crystal  space group  case  theory  remark  surface energy [J/m²]
niobium vanadium selenide (NbVSe₆)  Pm, monoclinic  (10-1) surface  r2SCAN+rVV10  -  0.19
FeSi  P21/c  (001) surface  DFT (r2SCAN)  -  1.95
calcium gold ruthenium oxide (Ca₂AuRuO₆)  Imma, orthorhombic  (100) surface  DFT (r2SCAN)  may be polar  1.07
brannerite-type V₂MgO₆  -  (111) surface  DFT (r2SCAN)  -  0.74
Fe₂Al₉ intermetallic  P2₁/c, monoclinic  (102) surface  DFT (r2SCAN)  -  1.39
MnFe2O4  Pm  (011) surface  r2SCAN+U  may be polar  1.45
PbSn3Se4  Pm-3m  (110) surface  r2SCAN+rVV10  -  0.36
NaAgSn₂F₁₀·2H₂O  C2/m, monoclinic  (101) surface  DFT (r2SCAN)  -  0.19
zinc nickel chromium telluride (ZnNiCr₄Te₈)  F-43m, cubic  (310) surface  DFT (r2SCAN)  -  0.57
chalcopyrite BeSiAs₂  I-42d, tetragonal  (102) surface  DFT (r2SCAN)  -  1.05
rock-salt RbF  Fm-3m, cubic  (110) surface  DFT (r2SCAN)  -  0.30
CaPbMgSnTe4  Pmmm  (010) surface  r2SCAN+rVV10  -  0.38
LiSi2N3  Cc  (111) surface  DFT (r2SCAN)  may be polar  2.46
copper titanium oxide (Cu₄Ti₃O₈)  P2/c, monoclinic  (14-1) surface  DFT (r2SCAN)  -  0.82
cobalt gallium germanide (Co₃Ga₂Ge)  Cmmm, orthorhombic  (010) surface  DFT (r2SCAN)  -  1.42
Nb₂Mn₃Be intermetallic  P6₃/mmc, hexagonal  (10-10) surface  DFT (r2SCAN)  -  2.44
TiIn₄Fe₆MnO₁₈  P2₁2₁2, orthorhombic  (010) surface  r2SCAN+U  may be polar  1.02
AlScO₃ perovskite  -  (010) surface  DFT (r2SCAN)  -  1.82
CaMnO3  Pnma  (001) surface  DFT (r2SCAN)  -  1.36
Ni₂Pd₄In intermetallic  Cmmm, orthorhombic  (010) surface  DFT (PBEsol)  -  1.54
SrTe  I-43m  (111) surface  r2SCAN+rVV10  perhaps lowered by a distortion  0.51
Ti2VMn  Fm-3m  (221) surface  DFT (r2SCAN)  -  2.05
CsRb2As  Fm-3m  (110) surface  DFT (r2SCAN)  -  0.27
TaMn2Fe6  I41/amd  (103) surface  DFT (r2SCAN)  -  2.45
KNdAg6Sc3NbO12  P312  (2-1-11) surface  DFT (r2SCAN)  perhaps lowered by a distortion  0.86
Sn₅OsRu₈ReTa₃Lu₂  I-4m2, tetragonal  (001) surface  DFT (r2SCAN)  -  2.12
TaCu₃Se₃S  R3m, rhombohedral  (10-11) surface  DFT (r2SCAN)  -  0.47
ordered AgHg₀.₅Zn₀.₅Br₂  I-42m, tetragonal  (213) surface  DFT (r2SCAN)  perhaps lowered by a distortion  0.03
BiMo₂O₁₀  P2₁/m, monoclinic  (100) surface  r2SCAN+rVV10  -  0.29
AlSbO₄  P-42₁m, tetragonal  (100) surface  r2SCAN+rVV10  -  1.74
ordered ZnGeSb₀.₂₅As₁.₇₅  F-43m, cubic  (311) surface  DFT (r2SCAN)  -  0.51
TaNb3Be4B4  Pmm2  (013) surface  DFT (r2SCAN)  -  3.58